Calculated properties

| Formula | Symmetry | System | Functional | Result |
|---|---|---|---|---|
| Zr2BC | R-3m | Nb substituting for Zr, 1 in 14 | PET-OMat-S (machine-learned potential) | substitution energy 0.07 eV |
| Ba5 P4 | Pnma | (001) facet, thickness t = 8.4 Å | r2SCAN meta-GGA | ionization potential 2.13 eV |